At the r2SCAN level, Ga3AuBa2Ge4 (space group P-4m2, tetragonal) shows a calculated Eg (with SOC) of 0.00 eV.